Computed values

Task: estimate the PET-OMat-S (machine-learned potential) result for V5W3Pd4 in Imm2.
Answer: modulus of rigidity (Hill average) 54.01 GPa, Hill-averaged Young's modulus 148.6 GPa, energy relative to the I4mm ordering with 50% unlike pairs -78.13 meV per atom, ν (Hill average) 0.375, isotropic aggregate V_P 4.849 km s⁻¹ and polycrystalline shear wave velocity 2.166 km s⁻¹

Task: estimate the HSE12s result for CoReAs2 in P6_3/mmc (remark: doubtful: it relaxed to a cell whose proportions differ from the given one's by over 8%).
Answer: calculated band gap E_g 0.0 eV